Computed values

| Formula | System | Method | Remark | Result |
|---|---|---|---|---|
| SiH adsorbed on Ru(10-15) | A = 1.35 nm² | rev-vdW-DF2 | - | work function of the adsorbate-covered surface at 10.3 per nm² 4.66 eV; Bader net charge per adsorbed species (mean) at 10.3/nm² 0.40 e; work function of the adsorbate-covered surface at 11.8 per nm² 4.49 eV; Bader net charge per adsorbed species (mean) at 11.8/nm² 0.42 e; work function of the adsorbate-covered surface at 13.3 per nm² 4.41 eV; Bader net charge per adsorbed species (mean) at 13.3/nm² 0.43 e |
| clean (111) facet of Cu | (diethylamino)trimethylsilane adsorbed, supercell area of 0.88 nm² | r2SCAN+rVV10 | - | molecular ΔE_ads (negative for binding) -0.90 eV |
| amorphous HfO2 with 6.7 OH per 100 Å² of surface | reaction Hf(NMe2)4 → HfC8H24N4(H)* (in which the surface's O-H bond parts, with what it took from the surface in brackets; Hf(NMe2)4 = tetrakis(dimethylamido)hafnium) at a full inhibitor layer of CF3COOH (bound by CF3COOH + OH* → C2O2F3* + H2O; 4.2 per nm²), supercell area 1.19 nm², p_gas = 10 Pa | transition-state theory on r2SCAN+rVV10 | not checked against measurements; from a constrained structure, not a true saddle; one patch of a glass that a learned potential made; the true top may be higher; with estimated vibrations | log10 of the first-order pre-exponential factor for reaction of the adsorbed species in s⁻¹ at 250 °C 9.9 |
| clean TiN(100) | Cl atom (bonded to Si, and to Ti of the surface) of intact adsorbed SiMe3Cl, adsorption density 0.86 nm⁻² | r2SCAN on r2SCAN+rVV10 geometries | at best metastable, as a reacted form is lower; the hole is probably overscreened in this small cell | Bader charge of Cl with the core hole (hole charge included) -0.15 e; Bader electrons gained by the adsorbate upon core-hole creation (overestimates the charge transfer) 0.51 |
| a-InGaZnO4 at a low density of 4.75 g/cm³ | O atom (bonded to 1 In, 1 Ga and 2 Zn at 1.89 to 2.13 Å), defect-free quenched configuration #1 | HSE06 on r2SCAN geometries | such values missed their lab check; a learned potential made the glass | oxygen-17 quadrupolar coupling C_Q 3.21 MHz |
| a-In–Ga–Zn–O with cation ratio In:Ga:Zn = 5:1:3 | O atom (neighbours In at 2.04 Å (which has 5 O), In at 2.04 Å (5 O), In at 2.13 Å (6 O); 2.35 Å from the defect) at an O vacancy (charge +2; the missing O was bonded to 3 In and 1 Zn; nearest metals In at 2.3 Å, In at 2.7 Å, Zn at 2.7 Å, In at 2.8 Å and In at 3.4 Å), 1 eV smearing, energy calibration from the experimental ZnO peak position | LAK with a full core hole on r2SCAN geometries | such values missed their lab check; a learned potential made the glass; includes a lasting rearrangement of the glass | O K-edge XANES onset energy at σ = 0.25 Mb 531.06 eV; O K-edge XAS centroid (528–548 eV) 538.53 eV; 1st peak energy in O K-XANES (of 3 peaks) 533.4 eV; O K-edge absorption peak energy (2nd of 3 peaks) 538.9 eV; O K-edge absorption peak energy (3rd of 3 peaks) 545.4 eV |
| EtI adsorbed on W(110), with half a layer of O in threefold hollows (2×1) | molecularly adsorbed at 0.88 per nm² | rev-vdW-DF2 | not checked against measurements | adsorption energy E_ads (negative = exothermic) -0.83 eV |
| an isolated pair of neutral Li and Al atoms | lowest electronic state found, relative to the separate atoms | scalar-relativistic ωB97M-V | not checked against measurements | pair potential V(r) at r = 2 Å 0.243 eV; pair potential V(r) at r = 2.2 Å -0.337 eV |
| gaseous RhCp(thf)⁺ | doublet, cation of: (cyclopentadienyl)(tetrahydrofuran)rhodium | ωB97X-D3(BJ) | - | shortest Rh–C bond length (central atom to ligand) 2.128 Å; center-to-ligand d_max(Rh–C) 2.238 Å; distance between Rh and O 2.084 Å; Cp(centroid)–Rh–O 141 ° |
| an O dangling bond (backed by two Hf) with Cl in place of the O near the interface of amorphous HfO2 on monolayer WSe2 | 1.1 Å into the amorphous HfO2 from interface 1 | HISS | one site in one model; not checked against measurements | passivation reaction energy (negative if exothermic) exchanging atoms with Cl2 molecules and O2 molecules (Fermi level at mid-gap of monolayer WSe2) 1.25 eV |
| the gas-phase insertion SiH(CH3)3 + SiHCl → CH3Si(CH3)2SiH2Cl | - | ωB97X-D3(BJ) | - | Hirshfeld charge on the less positive Si at the reaction site in the product 0.22 e; Hirshfeld charge on the more positive Si at the reaction site in the product 0.29 e |
| hexagonal La2O3 | vacant La site, total magnetic moment 1 μB for q = 0 and 0 μB for q = -1, metastable configuration at q = -1 | DFT-r2SCAN | the same atoms are lower as another defect | ΔQ (0/-1) 3.15 amu^½ Å; largest atom displacement on changing charge state, 0/-1 0.28 Å |